r²SCAN on HSE06 geometries predicts that a vanadium substitutional in α-Ge (at the measured lattice, charge -1, spin 1, about Td symmetry, nucleus: Ge with 3 Ge at 2.44 Å and 1 V at 2.47 Å, 2.47 Å from the atom with the most spin, mean of 4 alike) (remark: the isotropic part lacks core polarization) has an isotropic component of the germanium-73 hyperfine tensor of 23.4 MHz and an anisotropic ⁷³Ge hyperfine coupling constant b (A∥ = a + 2b) of 1.10 MHz.